DFT results

Compound, Space group, Case, Method, Remark, Substitution energy [eV]
In₂Ga₂AsSb₃, P1, "Cd_Ga (next to 4 Sb), substituted fraction x = 1/8", r²SCAN, doubtful, 0.7
NbO, Pm-3m, "Sb substituting for Nb, 1 in 12", r²SCAN, -, 4.2
In₃GaP₂As₂, P1, "Pb_In (site 2 of 3), substituted fraction x = 1/12", PET-OMAD-S (machine-learned potential), -, 1.1
Zn₃In₂S₆, P3m1, "Cu_Zn (site 3 of 3), substituted fraction x = 1/9", vdW-DF-cx, doubtful: it includes the strain energy of another functional's geometry, 0.9
ordered In₀.₂₅Ga₀.₇₅N, P3m1, "Si_Ga (site 1 of 3), substituted fraction x = 1/12", PET-OMat-S (machine-learned potential), -, -1.0
LiZnNbO4, P4122, "Ta substituting for Nb, 1 in 4", MACE-MPA-0+D3(BJ) (machine-learned potential), -, -1.1
VTaC2, R-3m, "Nb substituting for Ta, 1 in 7", MACE-MPA-0 (machine-learned potential), -, 0.3
GaAl₅N₃P₃, Cm, "Sc_Al (site 1 of 5), substituted fraction x = 1/15", DFT-LDA, doubtful: it includes the strain energy of another functional's geometry, -1.0